First-principles data

NiAs-type magnesium selenide (P6$_{3}$/mmc) by PBEsol+D4 -> volume 19.9 Å^3/atom
AgAsSnS$_{4}$ (Imma) by DFT (PBEsol) -> volume 21.6 Å^3/atom
ordered Mg$_{0.75}$Zn$_{0.25}$Te (P$\bar{4}$3m) by r2SCAN meta-GGA -> formation energy referenced to the F$\bar{4}$3m phases of ZnTe and MgTe 13.48 meV/atom
MgIr2In (Fm-3m) by vdW-DF -> calculated band gap 0.00 eV
AgCuTl$_{2}$S$_{4}$ (I$\bar{4}$2m) by r2SCAN meta-GGA -> arithmetic mean of the Voigt and Reuss shear moduli 17.39 GPa, Young's modulus (Voigt–Reuss–Hill average) 47.52 GPa, second-order elastic constant C$_{11}$ 73.85 GPa, second-order elastic constant C$_{12}$ 53.05 GPa, second-order elastic constant C$_{13}$ 52.41 GPa, second-order elastic constant C$_{33}$ 68.96 GPa
InGa2Sb3 (I-4m2) by PET-OMAD-S (machine-learned potential) -> B$_{0}$ 45 GPa
TiNi$_{5}$ (Cmmm) by HSE06 hybrid DFT -> mean density of states in a window of roughly ±0.2 eV centred on E$_{F}$ 0.458 states/eV per atom
RbCeS2 (R-3m), +2.4% uniaxial strain along [1-100] by r2SCAN meta-GGA -> largest local spin magnetic moment μ$_{spin}$ 1.000 Bohr magnetons, energy difference ΔE with respect to the unstrained lattice 3.464 meV/atom, applied uniaxial stress (σ > 0 for tension) 1.550 GPa